Calculated properties

According to r2SCAN meta-GGA, Na2HgPb in Cmcm has a plasma frequency ω_p of 2.16 eV, an rms band velocity at the Fermi level of 4.73 ×10⁵ m/s, a bulk resistivity × electron mean free path of 55.4 ×10⁻¹⁶ Ω m², a smallest intraband plasma frequency of 1.07 eV, a largest principal plasma frequency of 2.63 eV and a resistivity–mean free path product along the best axis of 39.7 ×10⁻¹⁶ Ω m². According to r2SCAN meta-GGA, Au5Ga2Al2 in P-1 has a mean atoms-in-molecules (AIM) basin volume for Au of 23.2 Å3, a mean atoms-in-molecules (AIM) basin volume for Ga of 13.8 Å3 and a mean atoms-in-molecules (AIM) basin volume for Al of 7.2 Å3. At the HSE06 hybrid DFT level, K3Mn2Br2Cl5 in I4/mmm shows a theoretical electronic band gap of 5.24 eV. According to r2SCAN meta-GGA, bismuth dioxide in C2/c has an elastic shear modulus of 45.8 GPa, an E-modulus of 115 GPa, a Poisson ratio of 0.26, a density of 9.34 g/cc, a hydrostatic bulk modulus of 69.2 GPa and a universal anisotropy of 1.9. At the HSE06 hybrid DFT level, Cs2TlBiO4 in I-4 shows a theoretical electronic band gap of 1.71 eV. According to r2SCAN+rVV10, SrCaY2Te4 in P2/m has a Fermi-level DOS projected onto Sr 4d orbitals (per eV per Sr atom) of 0.37, a Fermi-level DOS projected onto Ca 3d orbitals (per eV per Ca atom) of 0.31, a Fermi-level DOS projected onto Y 4d orbitals (per eV per Y atom) of 1.15, a Fermi-level DOS projected onto Te 5s orbitals (per eV per Te atom) of 0.004 and a Fermi-level DOS projected onto Te 5p orbitals (per eV per Te atom) of 0.067. At the r2SCAN+rVV10 level, Tl2TiSb2Se6 in C2/m shows an electron effective mass m_e* at 7° from a of 2.2 m_e, an electron effective mass along the b axis of 2.2 m_e and an electron mass 7° off the ab-plane normal of 14 m_e. According to r2SCAN meta-GGA, MgGa2HfO6 in R3 has a ΔH_f of -2.71 eV per atom. At the r2SCAN meta-GGA level, CaAu2In2 in P2_1/m shows a NN Au–In separation of 2.72 angstrom and a NN Ca–Au separation of 3.03 angstrom. According to r2SCAN meta-GGA, Hf5Sn3O in P63/mcm has a CIE L* of 76, a CIELAB a* of -1, a CIE b* of 3 and a chroma (C*_ab) of 3. According to r2SCAN+rVV10, ordered K0.5Na0.5S in P-62m has a basal-plane hole effective mass of 2.7 m_e and a m_h* along c of 1.1 m_e. At the r2SCAN meta-GGA level, MgPd2Zn2 in P4/mbm shows a ρλ product along the least favorable axis of 11.8 ×10⁻¹⁶ Ω m². According to r2SCAN+rVV10, PbGe2I6 in R-3m has a mean Bader charge on lead atoms of 0.95 e, a mean Bader charge on germanium atoms of 0.76 e and a mean Bader charge on iodine atoms of -0.41 e. At the r2SCAN meta-GGA level, YRhPd2B in P4/mmm shows an imaginary part of the interband dielectric function at 0.5 eV of 29, an imaginary part of the interband dielectric function at 0.75 eV of 21, an imaginary part of the interband dielectric function at 1 eV of 12, an imaginary part of the interband dielectric function at 1.25 eV of 11, an imaginary part of the interband dielectric function at 1.5 eV of 14 and an imaginary part of the interband dielectric function at 2 eV of 22. At the r2SCAN+rVV10 level, Li3PSe4 in P-43m shows a C11 of 22.9 GPa, a C12 of 3.3 GPa and a C44 of 2.4 GPa. At the r2SCAN meta-GGA level, BaZn6Ge2 in P4/mmm shows a plasma frequency ω_p of 4.91 eV, an rms band velocity at the Fermi level of 8.92 ×10⁵ m/s, a bulk resistivity × electron mean free path of 19.3 ×10⁻¹⁶ Ω m², a smallest intraband plasma frequency of 4.87 eV, a largest principal plasma frequency of 4.98 eV and a resistivity–mean free path product along the best axis of 18.9 ×10⁻¹⁶ Ω m². At the r2SCAN meta-GGA level, Eu2O2Te in I4/mmm shows a dip position in the reflection spectrum of 610 nm and a reflectance at the dip of 5 %. At the r2SCAN meta-GGA level, Tl2CaHgF6 in P-1 shows a VB1–VB2 splitting of 0.06 eV. According to r2SCAN meta-GGA, OsOF3 in P212121 has a theoretical electronic band gap of 0.79 eV. According to r2SCAN meta-GGA, Ba3Au2Ga4 in C2/m has a 4p-projected electron count per Ga site in the occupied bands of 2.7 and an E_F-referenced center of mass of the occupied Ga 4p partial DOS of -2.12 eV. At the r2SCAN meta-GGA level, Cs2TlGa3F12 in R-3m shows a 5p-projected electron count per Cs site in the occupied bands of 5.9, an occupied Cs 5p band center relative to the valence band maximum of -5.81 eV, a 6s-projected electron count per Tl site in the occupied bands of 1.9, an occupied Tl 6s band center relative to the valence band maximum of -1.48 eV, a 6p-projected electron count per Tl site in the occupied bands of 0.4 and an occupied Tl 6p band center relative to the valence band maximum of -3.16 eV. According to r2SCAN meta-GGA, CuCrHfS4 in P2 has a NN Cu–S separation of 2.35 angstrom, a NN Cr–S separation of 2.41 angstrom and a NN Hf–S separation of 2.49 angstrom. According to r2SCAN meta-GGA, Sc2Mg2Ni in I4/mmm has an average volume per atom of 20.1 Å^3/atom. At the r2SCAN meta-GGA level, SrRh2Ga2 in Fddd shows an average volume per atom of 20.4 Å^3/atom. According to r2SCAN meta-GGA, CuSn(SO4)2 in P-1 has a dE_g/dP of -62.6 meV/GPa, a theoretical band-gap deformation potential dE_g/d ln V of 3.39 eV, a theoretical dE_g^dir/d ln V of 3.24 eV, a d ln M/d ln V of 0.08 and a hydrostatic bulk modulus of 54.1 GPa. According to r2SCAN meta-GGA, EuAlB3O7 in Cmme has a depth of the other spin channel's band edge below the valence band maximum of 5.32 eV and a conduction band edge splitting ΔE_c between spin channels of 0.62 eV. At the r2SCAN+U+rVV10 level, Rb2MnI2Br4 in I4/mmm shows an average volume per atom of 33.2 Å^3/atom. At the r2SCAN meta-GGA level, Ra2SrNpO6 in P21/c shows an energy above the ground-state hull of 0.0 meV atom⁻¹, a cohesive energy (E_coh) of 5.81 eV per atom, a density of 8.14 g/cc and a formation energy with SOC of -3.226 eV per atom. According to r2SCAN meta-GGA, L12 HoAl3 has a C11 of 181 GPa, a C12 of 37.5 GPa and a C44 of 73.1 GPa. At the r2SCAN meta-GGA level, ordered LaMg0.5Zn2.5 in Cmcm shows a ΔH_f of -0.28 eV per atom. At the r2SCAN+U level, RbCeScCl6 in C2/c shows a Ce magnetic moment of 1.23 Bohr magnetons and a Sc magnetic moment of 0.44 Bohr magnetons. According to r2SCAN+rVV10, CsRb3Th2Te6 in C2/m has a mean Bader charge on cesium atoms of 0.72 e, a mean Bader charge on rubidium atoms of 0.79 e, a mean Bader charge on thorium atoms of 2.06 e and a mean Bader charge on tellurium atoms of -1.20 e.